Calculated properties

Within HSE06 on r2SCAN geometries, an O atom (of a hydroxyl; neighbours Ga at 2.02 Å (which has 5 O), Zn at 2.07 Å (4 O), In at 2.48 Å (6 O); H at 0.979 Å; 0.98 Å from the defect) at interstitial H (charge +1; as a hydroxyl; nearest metals Ga at 2.5 Å, Zn at 2.6 Å, In at 2.8 Å, In at 2.8 Å and In at 3.0 Å) in a-InGaZnO (In:Ga:Zn = 2:2:1) (remark: such values missed their lab check; a learned potential made the glass) is found to have a quadrupole coupling C_Q of ¹⁷O of -5.79 MHz and a field-gradient asymmetry η of 0.81.
Within rev-vdW-DF2, Ni_6/ML-MoS2 (ML = monolayer) (lowest-energy structure found, unreacted with the surface) (remark: the same calculation in r2SCAN+rVV10 missed its lab check) is found to have a binding energy per atom against isolated adatoms (positive if bound) of 0.13 eV, an energy to detach one atom as an isolated adatom of 0.21 eV, an energy per atom relative to the bulk metal of 1.32 eV, an energy to split into adsorbed clusters of 4 and 2 atoms of 0.35 eV and an energy to split into adsorbed clusters of 3 and 3 atoms of 0.29 eV.
Within rev-vdW-DF2, Zr on Se's site in free-standing monolayer 1T-ZrSe2 (remark: a shallow level, mostly set by the cell's size; depends on the cell's size; the same atoms are lower as another defect; such values missed their lab check) is found to have a transition level above valence band (+1/0) of 0.33 eV, a transition level below conduction band (+1/0) of 0.13 eV and a transition level relative to the vacuum level (+1/0) of -5.43 eV.
Within B2GP-PLYP-D3(BJ)//ωB97X-D3(BJ), the gas-phase electron-impact dissociative ionization CoF(OH) + e⁻ → F⁺ + Co(OH) + 2e⁻ (remark: not checked against measurements; an electronic state is unsure) is found to have a thermochemical threshold energy at 0 K of 22.90 eV.
Within r2SCAN on r2SCAN+rVV10 geometries, intact adsorbed aniline on pristine GaN (10-10) facet (1.01 nm⁻² coverage) is found to have a shift of the vacuum level by the adsorbate (relative to the adsorbate-free surface) of -1.17 eV.
Sc in place of Al paired with O in place of N at the 180° domain wall on (10-10) in wurtzite AlN (the zigzag inversion boundary IDB*, charge +1, defect at (0.333, 0.667, 0) and (0.667, 0.333, 0) of the non-polar parent's cell, one defect per 93 Å² of wall) was studied in r2SCAN+rVV10 (remark: not checked against measurements; uncorrected for its images' field, which can attract the wall), where its binding energy to the wall (positive if they attract) equals 0.090 eV and its size of its energy difference between the two domains equals 0.000 eV.
The etch step (*O)3SiF + HF(g) → (*O)2SiF2 + *OH (HF breaking the Si-O back bond) on α-cristobalite SiO2(101) with 4.9 single silanols per nm² (1.63 nm² cell) was studied in r2SCAN+rVV10, where its Bader charge of the reacting Si atom at the transition state equals 3.37 e, its Bader charge of the reacting O atom at the transition state equals -1.59 e, its Bader charge of the reacting F atom at the transition state equals -0.80 e and its Bader charge of the reacting H atom at the transition state equals 0.68 e.
Bi2Ta3S6 in P6_3/mcm, no. 193 (geometry optimized at the r²SCAN level) was studied in HSE06 + Boltzmann transport with a constant relaxation time (remark: the same calculation in r2SCAN missed its lab check on Hall coefficients for a constant mean free path), where its ordinary weak-field Hall coefficient at 295 K (negative if electron-like) (field along a) equals 11.1 ×10⁻¹⁰ m³/C, its ordinary weak-field Hall coefficient at 295 K (negative if electron-like) (field along c) equals 43.2 ×10⁻¹⁰ m³/C and its ordinary weak-field Hall coefficient at 295 K (negative if electron-like) (averaged over directions) equals 21.8 ×10⁻¹⁰ m³/C.
Within r2SCAN+rVV10//rev-vdW-DF2, the reaction TiI4* + Al* → TiI3* + AlI* on Al-terminated γ-TiAl(110) (remark: the same calculation in rev-vdW-DF2 missed its lab check; the energy of spin polarization is rev-vdW-DF2's; an adsorbed state has a lower form, perhaps behind a barrier; DFT didn't follow the whole path; the slab's lower magnetic state isn't used) is found to have an activation barrier from the separately adsorbed reactants of 0.06 eV.
the gas-phase dissociative ionization e⁻ + Nb(OEt)3 → Nb(OEt)2⁺ + OEt + 2 e⁻ was studied in PBE0-D3(BJ)//ωB97X-D3(BJ) (remark: not checked against measurements; a structure keeps a stray imaginary mode), where its thermochemical threshold energy at 0 K equals 10.31 eV.
a single gas-phase pair of neutral Ne and Hg atoms (lowest-energy state found, with respect to the isolated atoms) was studied in scalar-relativistic ωB97M-V (remark: not checked against measurements), where its interaction energy (0.25 Å apart) equals 7691.9 eV, its interaction energy (0.3 Å apart) equals 4936.0 eV, its interaction energy (0.35 Å apart) equals 3324.9 eV, its interaction energy (0.4 Å apart) equals 2330.8 eV, its interaction energy (0.45 Å apart) equals 1676.6 eV and its interaction energy (0.5 Å apart) equals 1225.7 eV.
Within hybrid DFT (HSE06), interstitial O (O_i) in monoclinic zirconium dioxide (most stable configuration of each charge state) (remark: not checked against measurements) is found to have a transition level above the valence band top at a hydrostatic volume change of -1.5% (+2/0) of 0.988 eV, a transition level above the valence band top at a hydrostatic volume change of +1.5% (+2/0) of 1.021 eV, a transition level above the valence band top at -2% biaxial strain in the (001) plane (+2/0) of 0.991 eV, a transition level above the valence band top at +2% biaxial strain in the (001) plane (+2/0) of 1.029 eV, a transition level above the valence band top at -1% strain under uniaxial stress along [100] (+2/0) of 1.004 eV and a transition level above the valence band top at +1% strain under uniaxial stress along [100] (+2/0) of 0.990 eV.
a single gas-phase pair of neutral Mg and Cu atoms (unrestricted formalism, lowest electronic state obtained) was studied in scalar-relativistic r2SCAN, where its expectation value of S² (1.6 Å apart) equals 0.77, its expectation value of S² (1.8 Å apart) equals 0.77, its expectation value of S² (2 Å apart) equals 0.77 and its expectation value of S² (2.2 Å apart) equals 0.78.
gaseous FeF(CO)4⁻ (anion of: tetracarbonylfluoroiron) was studied in ωB97M-V//ωB97X-D3(BJ), where its ground-state spin multiplicity equals 1.
Within RPBE + transition-state theory with a kT/h prefactor, a Si dangling bond (backed by two O and one Si) near the interface of SiO2 on Si(001) (model 2) (0.9 Å into the amorphous SiO2 from interface 1, total charge 0, reaction: Si• + H2 → Si-H + H) (remark: one path at one site in one model; the same calculation in HSE06 missed its lab check) is found to have a log10 of the zero-point-corrected forward rate per second (at 125 °C) of 0.7 and a log10 of the zero-point-corrected forward rate per second (at 400 °C) of 5.9.
An O atom (bonded to 2 In and 1 Zn; 2.69 Å from the defect) at an O vacancy holding one H (charge -1; as H on metal; the missing O was bonded to 1 In, 1 Ga and 1 Zn; nearest metals Ga at 1.8 Å, Zn at 2.1 Å, In at 2.7 Å, In at 3.0 Å and Zn at 3.0 Å) in a-InGaZnO (In:Ga:Zn = 5:1:6) was studied in DFT (r2SCAN) (remark: not checked against measurements; a learned potential made the glass; it may ionize in a larger cell; metals trap two of the electrons, and in HSE06 such forms are almost never as stable as charge +1; includes a lasting rearrangement of the glass; without the cell's charged background, about 0.2 eV higher per unit of positive charge; with the core hole its sign may differ), where its initial-state O 1s binding-energy shift (relative to its element's mean in the defect-free film) equals -0.32 eV and its initial-state O 1s binding-energy shift (relative to the same atom without the defect) equals -0.08 eV.
Within r2SCAN + transition-state theory, oxygen vacancy in amorphous Ga–Zn–O (Ga:Zn = 2:1) (N = 168 atoms, sample 8) (remark: a learned potential made the glass; not checked against measurements; corrected for the glass's own relaxation) is found to have a log10 of the defect's diffusivity in cm²/s (at 100 °C, Fermi level at the conduction band minimum, with trapping at charge 0) of -27.1, a log10 of the defect's diffusivity in cm²/s (at 200 °C, Fermi level at the conduction band minimum, with trapping at charge 0) of -21.6, a log10 of the defect's diffusivity in cm²/s (at 300 °C, Fermi level at the conduction band minimum, with trapping at charge 0) of -18.0 and a log10 of the defect's diffusivity in cm²/s (at 400 °C, Fermi level at the conduction band minimum, with trapping at charge 0) of -15.5.
electron ionization of gaseous Co(CO)3 with neutral loss of Co(CO)2 to leave CO⁺ and 2 free electrons was studied in B2GP-PLYP-D3(BJ)//ωB97X-D3(BJ) (remark: not checked against measurements; the double hybrid and the other functionals disagree; spin-contaminated), where its thermochemical threshold energy at 0 K equals 14.34 eV.
The removal of one surface atom as SiCl4(g) on initially clean Si(100)-p(2×2) with buckled dimers after adsorption of 10.2 Cl atoms per nm² (1.18 nm² supercell) was studied in HSE06//r2SCAN+rVV10 (remark: not checked against measurements; a rebuilt layer, which a real surface needn't reach; an upper bound), where its removal energy (at the easiest site found, with any ligands taken from the surface) equals 0.32 eV.
Within transition-state theory on PBEsol with r2SCAN+rVV10's prefactor, a lone Cu adatom on Cu(111) precovered with 0.25 ML of Cl (remark: not checked against measurements; the added element's arrangement is assumed) is found to have a rate per path of hopping in the easiest direction (25 °C) of 2.3e+08 s⁻¹, a rate per path of hopping in the easiest direction (100 °C) of 1.7e+09 s⁻¹, a rate per path of hopping in the easiest direction (250 °C) of 1.6e+10 s⁻¹ and a rate per path of hopping in the easiest direction (400 °C) of 5.4e+10 s⁻¹.
a pseudomorphic Co film on Cu(110) was studied in rev-vdW-DF2 (remark: the same calculation in r2SCAN+rVV10 missed its lab check on wetting), where its energy per atom to add monolayer 1 from the unstrained bulk metal (negative if it wets) equals 0.97 eV, its energy per atom to add monolayer 2 from the unstrained bulk metal equals -0.12 eV, its energy per atom to add monolayer 3 from the unstrained bulk metal equals 0.03 eV, its change in surface energy from the first monolayer, against the bulk metal equals 1.68 J/m², its binding energy per atom of the first monolayer against free atoms (positive if bound) equals 4.20 eV and its energy per atom to bury the first monolayer under the substrate's top layer equals -0.36 eV.
Within PBE0-D3(BJ)//ωB97X-D3(BJ), gaseous RhF3⁺ (doublet, cation of: rhodium trifluoride) (remark: a ground state's spin is unsure) is found to have an electronic energy of the quartet relative to the doublet of -0.08 eV.
the reaction Ir(acac)3* → Ir(CH3C(O)CC(CH3)O)(acac)2* + H* on Ir(111) precovered with 1.9 acac per nm² (1.61 nm² cell, acac: acetylacetonate) was studied in rev-vdW-DF2 (remark: this method missed its lab check on clean surfaces' barriers; the barrier may be too high, as the path starts above the reactants' lowest state; it binds differently on the clean surface), where its energy of the transition state less that on the clean surface, both relative to the gas equals 1.57 eV.
a single gas-phase pair of neutral Li and I atoms (lowest-energy state found, with respect to the isolated atoms) was studied in scalar-relativistic r2SCAN (remark: not checked against measurements), where its interaction energy (0.1 Å apart) equals 10569.2 eV, its interaction energy (0.125 Å apart) equals 7309.9 eV, its interaction energy (0.15 Å apart) equals 5347.5 eV, its interaction energy (0.2 Å apart) equals 3177.8 eV, its interaction energy (0.25 Å apart) equals 2021.4 eV and its interaction energy (0.3 Å apart) equals 1341.7 eV.